1. monoclinic HfO<sub>2</sub> (P2<sub>1</sub>/c), O vacancy next to a substitutional F impurity at the O site, 4-fold Hf-coordinated O site (mean distance 2.20 Å) and 3-fold Hf-coordinated O site (mean distance 2.08 Å), total magnetic moment 0 μB for q = +1 and 1 μB for q = 0: DD-r²SCAN (remark: such values missed their lab check) vertical emission energy if radiative (electron capture at charge +1) 0.28 eV, vertical photoionization energy (electron release from charge 0) 2.01 eV
2. 4H-SiC, interstitial Ir atom, M<sub>tot</sub> = 1 μ_B at q = +2, M<sub>tot</sub> = 0 μ_B at q = +1, metastable state at q = +2: HISS (remark: one charge is never the lowest (negative U); such values missed their lab check) vertical emission energy if radiative (electron capture at charge +2) 2.63 eV, vertical photoionization energy (electron release from charge +1) 3.61 eV, vertical emission energy if radiative (hole capture at charge +1) 0.07 eV, vertical photoionization energy (hole release from charge +2) 1.06 eV